Calculated properties

the protonolysis reaction Si(OCH3)4(g) + CH3SH(g) → Si(OCH3)3(SCH3)(g) + CH3OH(g) was studied in transition-state theory with Eckart tunneling on PBE0-D3(BJ)//ωB97X-D3(BJ) (remark: the same calculation in ωB97M-V missed its lab check on rates), where its log10 of the rate constant in cm³ molecule⁻¹ s⁻¹ (100 °C, high-pressure limit) equals -32.1, its log10 of the rate constant in cm³ molecule⁻¹ s⁻¹ (200 °C, high-pressure limit) equals -28.4, its log10 of the rate constant in cm³ molecule⁻¹ s⁻¹ (300 °C, high-pressure limit) equals -26.0 and its log10 of the rate constant in cm³ molecule⁻¹ s⁻¹ (400 °C, high-pressure limit) equals -24.3.
the gas-phase silylation InF3 + SiHCl3 → In(SiCl3)F2 + HF was studied in transition-state theory with Eckart tunneling on PBE0-D3(BJ)//ωB97X-D3(BJ) (remark: not checked against measurements), where its log10 of the rate constant in cm³ molecule⁻¹ s⁻¹ (100 °C, high-pressure limit) equals -24.3, its log10 of the rate constant in cm³ molecule⁻¹ s⁻¹ (200 °C, high-pressure limit) equals -22.2, its log10 of the rate constant in cm³ molecule⁻¹ s⁻¹ (300 °C, high-pressure limit) equals -20.8 and its log10 of the rate constant in cm³ molecule⁻¹ s⁻¹ (400 °C, high-pressure limit) equals -19.8.
Within transition-state theory with Eckart tunneling on r2SCAN-D4//ωB97X-D3(BJ), the gas-phase ligand exchange Cu(acac)2 + Si2H6 → CuH(acac) + CH3C(O)CHC(CH3)OSiH2SiH3 (acac: acetylacetonate) (remark: not checked against measurements; a lower saddle may exist) is found to have a log10 of the rate constant in cm³ molecule⁻¹ s⁻¹ (100 °C, high-pressure limit) of -25.9, a log10 of the rate constant in cm³ molecule⁻¹ s⁻¹ (200 °C, high-pressure limit) of -23.5, a log10 of the rate constant in cm³ molecule⁻¹ s⁻¹ (300 °C, high-pressure limit) of -22.0 and a log10 of the rate constant in cm³ molecule⁻¹ s⁻¹ (400 °C, high-pressure limit) of -20.9.
Within transition-state theory with Eckart tunneling on PW6B95-D3(BJ)//ωB97X-D3(BJ), the gas-phase abstraction Ta((CH3)3CN)(N(CH3)2)3 + OH → Ta(CH3C(CH2)(CH3)N)(N(CH3)2)3 + H2O (remark: not checked against measurements; overstated, as the saddle lies below the reactants; the pair may be trapped as a complex) is found to have a log10 of the rate constant in cm³ molecule⁻¹ s⁻¹ (100 °C, high-pressure limit) of -11.2, a log10 of the rate constant in cm³ molecule⁻¹ s⁻¹ (200 °C, high-pressure limit) of -11.6, a log10 of the rate constant in cm³ molecule⁻¹ s⁻¹ (300 °C, high-pressure limit) of -11.8 and a log10 of the rate constant in cm³ molecule⁻¹ s⁻¹ (400 °C, high-pressure limit) of -11.9.
Within transition-state theory with Eckart tunneling on PBE0-D3(BJ)//ωB97X-D3(BJ), the protonolysis reaction SiHF2N(CH3)2(g) + HF(g) → SiF3N(CH3)2(g) + H2(g) (remark: the same calculation in ωB97M-V missed its lab check on rates) is found to have a log10 of the rate constant in cm³ molecule⁻¹ s⁻¹ (100 °C, high-pressure limit) of -27.8, a log10 of the rate constant in cm³ molecule⁻¹ s⁻¹ (200 °C, high-pressure limit) of -24.8, a log10 of the rate constant in cm³ molecule⁻¹ s⁻¹ (300 °C, high-pressure limit) of -22.9 and a log10 of the rate constant in cm³ molecule⁻¹ s⁻¹ (400 °C, high-pressure limit) of -21.4.
Within transition-state theory with Eckart tunneling on r2SCAN-D4//ωB97X-D3(BJ), the gas-phase reaction MoOCl3 + (CH3)3CNH2 → MoO((CH3)3CNH)Cl2 + HCl (remark: the same calculation in ωB97M-V missed its lab check on rates; the pair may be trapped as a complex) is found to have a log10 of the rate constant in cm³ molecule⁻¹ s⁻¹ (100 °C, high-pressure limit) of -18.4, a log10 of the rate constant in cm³ molecule⁻¹ s⁻¹ (200 °C, high-pressure limit) of -17.9, a log10 of the rate constant in cm³ molecule⁻¹ s⁻¹ (300 °C, high-pressure limit) of -17.5 and a log10 of the rate constant in cm³ molecule⁻¹ s⁻¹ (400 °C, high-pressure limit) of -17.2.
the gas-phase ligand exchange Rh(hfac)(CO)2 + Al(CH3)2Cl → RhCl(CO)2 + Al(hfac)(CH3)2 (hfac: hexafluoroacetylacetonate) was studied in transition-state theory with Eckart tunneling on ωB97M-V//ωB97X-D3(BJ) (remark: not checked against measurements; overstated, as the saddle lies below the reactants), where its log10 of the rate constant in cm³ molecule⁻¹ s⁻¹ (100 °C, high-pressure limit) equals -10.0, its log10 of the rate constant in cm³ molecule⁻¹ s⁻¹ (200 °C, high-pressure limit) equals -10.9, its log10 of the rate constant in cm³ molecule⁻¹ s⁻¹ (300 °C, high-pressure limit) equals -11.7 and its log10 of the rate constant in cm³ molecule⁻¹ s⁻¹ (400 °C, high-pressure limit) equals -12.3.
Within transition-state theory with Eckart tunneling on ωB97M-V//ωB97X-D3(BJ), the gas-phase abstraction Sc(Me-amd)3 + H → Sc(CH3NC(CH2)NCH3)(Me-amd)2 + H2 (Me-amd: N,N'-dimethylacetamidinate) (remark: not checked against measurements) is found to have a log10 of the rate constant in cm³ molecule⁻¹ s⁻¹ (100 °C, high-pressure limit) of -15.2, a log10 of the rate constant in cm³ molecule⁻¹ s⁻¹ (200 °C, high-pressure limit) of -14.3, a log10 of the rate constant in cm³ molecule⁻¹ s⁻¹ (300 °C, high-pressure limit) of -13.7 and a log10 of the rate constant in cm³ molecule⁻¹ s⁻¹ (400 °C, high-pressure limit) of -13.2.
the protonolysis reaction RuOF4(g) + HCOOH(g) → RuO(HCOO)F3(g) + HF(g) was studied in transition-state theory with Eckart tunneling on r2SCAN-D4//ωB97X-D3(BJ) (ωB97X-V for some structures) (remark: the same calculation in ωB97M-V missed its lab check on rates; overstated, as the saddle lies below the reactants), where its log10 of the rate constant in cm³ molecule⁻¹ s⁻¹ (100 °C, high-pressure limit) equals -11.1, its log10 of the rate constant in cm³ molecule⁻¹ s⁻¹ (200 °C, high-pressure limit) equals -11.7, its log10 of the rate constant in cm³ molecule⁻¹ s⁻¹ (300 °C, high-pressure limit) equals -12.1 and its log10 of the rate constant in cm³ molecule⁻¹ s⁻¹ (400 °C, high-pressure limit) equals -12.4.
Within transition-state theory with Eckart tunneling on ωB97M-V//ωB97X-D3(BJ), the protonolysis reaction Ga(C2H5)2I(g) + HI(g) → Ga(C2H5)I2(g) + C2H6(g) (remark: this method missed its lab check on rates) is found to have a log10 of the rate constant in cm³ molecule⁻¹ s⁻¹ (100 °C, high-pressure limit) of -18.6, a log10 of the rate constant in cm³ molecule⁻¹ s⁻¹ (200 °C, high-pressure limit) of -17.6, a log10 of the rate constant in cm³ molecule⁻¹ s⁻¹ (300 °C, high-pressure limit) of -16.9 and a log10 of the rate constant in cm³ molecule⁻¹ s⁻¹ (400 °C, high-pressure limit) of -16.3.
the gas-phase abstraction Ru(CH2CHCH2)2(cod) + CH3 → Ru(cyclo[CH2CH2CHCHCH2CHCHCH])(CH2CHCH2)2 + CH4 (cod: 1,5-cyclooctadiene) was studied in transition-state theory with Eckart tunneling on ωB97M-V//ωB97X-D3(BJ) (remark: not checked against measurements), where its log10 of the rate constant in cm³ molecule⁻¹ s⁻¹ (100 °C, high-pressure limit) equals -17.4, its log10 of the rate constant in cm³ molecule⁻¹ s⁻¹ (200 °C, high-pressure limit) equals -16.6, its log10 of the rate constant in cm³ molecule⁻¹ s⁻¹ (300 °C, high-pressure limit) equals -16.0 and its log10 of the rate constant in cm³ molecule⁻¹ s⁻¹ (400 °C, high-pressure limit) equals -15.5.
the protonolysis reaction Al(C2H5)3(g) + HBr(g) → Al(C2H5)2Br(g) + C2H6(g) was studied in transition-state theory with Eckart tunneling on ωB97M-V//ωB97X-D3(BJ) (remark: this method missed its lab check on rates; overstated, as the saddle lies below the reactants), where its log10 of the rate constant in cm³ molecule⁻¹ s⁻¹ (100 °C, high-pressure limit) equals -12.8, its log10 of the rate constant in cm³ molecule⁻¹ s⁻¹ (200 °C, high-pressure limit) equals -12.9, its log10 of the rate constant in cm³ molecule⁻¹ s⁻¹ (300 °C, high-pressure limit) equals -12.9 and its log10 of the rate constant in cm³ molecule⁻¹ s⁻¹ (400 °C, high-pressure limit) equals -12.9.